optB88-vdW//rev-vdW-DF2 gives the reaction CH3CH2OH* → CH3CH2O* + H* on Ru(0001) precovered with 2.9 PF3 per nm² (1.02 nm² cell) (remark: the same calculation in rev-vdW-DF2 missed its lab check on clean surfaces' barriers; any barrier to entering the layer is left out) an energy of the transition state relative to the gas-phase reactant of -0.25 eV. rev-vdW-DF2 predicts that AlH adsorbed on the Al/Ru-terminated RuAl(110) surface has a net Bader charge on the adsorbate of 0.74 e, a work function change on adsorption (one adsorbate per 1.01 nm²) of -0.30 eV and a highest harmonic wavenumber of the adsorbate of 1593 cm-1. r2SCAN+rVV10 gives NaCl-type MgO with 4 Ba substituted for Mg per 16 formula units (P1, one SQS, σij = 0, pseudocubic frame with a ≤ b ≤ c) (remark: not checked against measurements; the rock-salt cell is probably only metastable; the rock-salt cell is partly reconstructed; includes local shifts around the defects) a mean polar displacement of Mg along a of 0.081 Å, a mean polar displacement of Mg along b of 0.260 Å and a mean polar displacement of Mg along c of 0.213 Å. HSE06 hybrid DFT predicts that a Sn–Pt defect pair (Sn_Si–Pt_Si) in Si (charge +1, spin 1/2, about Cs symmetry, nucleus: Si with 4 Si at 2.34 to 2.36 Å, 6.14 Å from the atom with the most spin, mean of 2 alike) (remark: the isotropic part lacks core polarization) has an isotropic ²⁹Si hyperfine coupling a of -19.9 MHz and an axial ²⁹Si hyperfine coupling b (A∥ = a + 2b) of -5.25 MHz. PBEsol on HSE06 geometries predicts that a Mg–B defect pair (Mg_Si–B_Si) in 4H-CSi (4H structure, defect charge -1, electron spin 1, pair of quasicubic Si lattice sites, roughly C1 symmetry) (remark: such values missed their lab check; the ground state is unsure; not corrected for spin contamination; D's sign means little) has a zero-field splitting D (spin-spin part only) of 1575 MHz and a size of the zero-field splitting E (spin-spin part only) of 446 MHz. PBEsol on r2SCAN geometries predicts that Y on the Si site (Y_Si) in Mo3Si [Pm-3n, No. 223] (rich limits from the elemental reference phases or the onset of spontaneous vacancy formation, neglecting secondary compound phases) (remark: not checked against measurements) has a solution energy (Mo-rich, Y from bulk Y) of 3.00 eV and a solution energy (Si-rich, Y from bulk Y) of 4.48 eV. r2SCAN+rVV10 gives ferroelectric orthorhombic (Pca2_1) Hf0.5Zr0.5O2 with 3.12% uncompensated oxygen vacancies (per O site) ((111)-oriented film at +2% epitaxial strain, biaxial, one Hf16Zr16O62 special quasirandom structure, uniform switching through the Pbcm phase, oxygen ions passing through the cation planes) a mean travel of the anions relative to the cations of 0.745 Å and an effective charge of an anion over its travel of -2.04 e. HSE06 hybrid DFT gives an In–F defect pair (In_Hf–F_O) in m-HfO2 (O site, CN = 3 (Hf), d_avg = 2.08 Å, M = 1 μB (q = -1), 0 μB (q = -2)) (remark: one charge is never the lowest (negative U); it has rearranged away from the named sites; such values missed their lab check) a relaxation energy (charge -1, from the geometry of charge -2) of 2.29 eV. rev-vdW-DF2 predicts that Ge substituting for one Si atom at a depth of 2.6 Å in Si/Ti-terminated Ti5Si3(0001) (remark: this method missed its lab check on pure metals; reference state: run without spin, though it may be magnetic) has a segregation energy (from the like site 5.1 Å deep, negative if this site is favored) of 0.01 eV. LAK on r2SCAN geometries predicts that a Zn atom (bonded to 5 O; 3.49 Å from the defect) at interstitial H (charge -1; as a hydroxyl; nearest metals Ga at 2.6 Å, Ga at 2.6 Å, Ga at 2.8 Å, Ga at 3.4 Å and Zn at 3.4 Å) in amorphous In-Ga-Zn oxide (In:Ga:Zn = 2:3:1) (remark: such values missed their lab check; a learned potential made the glass; it may ionize in a larger cell; metals trap two of the electrons, and in HSE06 such forms are almost never as stable as charge +1) has a quadrupole coupling C_Q of ⁶⁷Zn of 24.3 MHz. DFT (PBEsol) predicts that an interstitial Ta atom (Ta_i) in cubic AsB [F-43m, No. 216] (at the lowest point of the migration energy curve) (remark: a rival form or path lies close; not checked against measurements) has a relaxation volume (charge 0) of 21.9 Å³. r2SCAN meta-GGA gives the 14 O atoms (those within 4 Å of the defect) at an O vacancy holding one H (charge +1; as H on metal; the missing O was bonded to 3 Ga; nearest metals Ga at 1.9 Å, Ga at 2.2 Å, Ga at 2.6 Å, Ga at 2.7 Å and Ga at 2.9 Å) in am-Ga2O3 (remark: not checked against measurements; a learned potential made the glass; without the cell's charged background, about 0.2 eV higher per unit of positive charge) a mean initial-state O 1s binding-energy shift (relative to the same atoms without the defect) of 0.16 eV.